| crystal | system | functional | remark | result |
|---|---|---|---|---|
| one Ru atom filling a single Si vacancy 3.0 Å beneath the Co/Si-terminated (100) facet of CoSi | - | BEEF-vdW on rescaled rev-vdW-DF2 geometries | the same calculation in rev-vdW-DF2 missed its lab check on pure metals | E_segr from a like site at 4.4 Å depth to this site (negative if exothermic) -0.08 eV |
| porous organosilicate glass (SiCOH) with two methyl groups to three Si (modelled as Si27C18O45H54) | one H2O molecule, at one cell's bottleneck, centred 2.4 Å from the nearest atom of the undisturbed glass, closest contact H to H 2.32 Å, at the transition state | r2SCAN+rVV10 | the glass is a bond-switching model; one of the path's saddles is unconfirmed, so the barrier may be too low; a lower path may be missing | guest harm. vib. freq. (7th highest, glass fixed) 70 1/cm; guest harm. vib. freq. (8th highest, glass fixed) 60 1/cm |